Calculated properties

## cubic iridium (Fm-3m, No. 225), decohesion at a (100) layer of interstitial hydrogen atoms, 13.54 H atoms/nm² (1 per primitive in-plane cell), charge-neutral supercell, cleaved between atomic layers 1.92 Å apart
r2SCAN+rVV10 on r2SCAN geometries results
relaxed ΔW_sep per H atom (bulk-to-surface E_seg, negative if embrittling): -1.93 eV
relaxed (W_sep − W_sep,pure)/W_sep,pure: -57.6 %